{"compound": "VCuLi2S4", "space_group": "P-42m", "method": "LAK", "remark": "doubtful: the cell and its end members may not have kept one structure", "mixing enthalpy with respect to P-43m Cu3VS4 and P-43m Li3VS4 [meV/atom]": -6.117}